Calculated properties

## bare W(110), MoOF4 adsorbed on a full inhibitor layer of bis(dimethylamino)dimethylsilane (bound by SiMe2(NMe2)2 → SiC4H12N* + C2H6N*; 1.3 per nm²), 1.48 nm² cell
rev-vdW-DF2//r2SCAN+rVV10 results
remark: not checked against measurements
non-dissociative adsorption energy (negative if bound): -1.23 eV

## amorphous SiO2 film surface with an areal OH density of 4.1/nm², TiCl4 adsorbed on a full inhibitor layer of acetic acid (bound by AcOH + OH* → C2H3O2* + H2O; 3.4 per nm²), less one molecule per cell,, A = 1.45 nm² per cell
HSE06-D3(BJ)//r2SCAN+rVV10 results
remark: not checked against measurements; one patch of a glass that a learned potential made; the slab has a lower form
non-dissociative adsorption energy (negative if bound): -0.83 eV

## β-Si3N4(0001) with 6.0 OH/nm² and 6.0 NH/nm², tricarbonyl(cycloheptatriene)molybdenum adsorbed, A = 1.50 nm² per cell
ωB97M-V//r2SCAN+rVV10 results
remark: not checked against measurements; the slab has a lower form
non-dissociative adsorption energy (negative if bound): -0.87 eV

## clean Mo(110), Mo(CO)6 adsorbed on a full inhibitor layer of butyl(dimethylamino)dimethylsilane (bound by SiMe2(nBu)(NMe2) → SiC8H20N* + ½ H2; 2.0 per nm²), less one molecule per cell,, A = 1.54 nm² per cell
optB88-vdW//r2SCAN+rVV10 results
remark: not checked against measurements
non-dissociative adsorption energy (negative if bound): -0.64 eV